Computed values

antimonselite (diantimony triselenide), point defect H(Se), on the 4c site with 3 Sb neighbours at a mean 2.87 Å by r2SCAN+rVV10 => nearest-neighbour H–Sb distance, charge state +1 1.75 Å, H displacement from the ideal lattice site, charge state +1 0.88 Å, nearest-neighbour H–Sb distance, charge state -1 1.75 Å, H displacement from the ideal lattice site, charge state -1 1.21 Å